Computed values

[r2SCAN+rVV10] substrate-free HfO2 film 6 cation layers thick, cut parallel to the (001) plane of the monoclinic P21/c crystal, 26 Å² surface cell, 1 HCl added to each of the top and bottom faces (remark: not checked against measurements): effective coordination number in cation layer 1 from the surface, averaged over both faces = 5.5, effective coordination number in cation layer 2 from the surface, averaged over both faces = 6.7, effective coordination number in cation layer 3 from the surface, averaged over both faces = 6.7
[r2SCAN+rVV10] a free-standing (010) film of 4 cation layers cut from monoclinic (P21/c) ZrO2, bare (remark: not checked against measurements; the film left that phase as it relaxed, and what it became depends on the search): effective coordination number in cation layer 1 from the surface, averaged over both faces = 5.2, effective coordination number in cation layer 2 from the surface, averaged over both faces = 6.2
[r2SCAN+rVV10] nonpolar o-phase (Pbcn) Hf0.5Zr0.5O2 (110) film with 2 layers of metal ions and vacuum on both sides, indexing cell: 5.0 × 5.7 × 5.2 Å, cation order: alternating Hf/Zr planes, adsorbates: none (remark: not checked against measurements; the film left that phase as it relaxed, and what it became depends on the search): effective coordination number in cation layer 1 from the surface, averaged over both faces = 5.4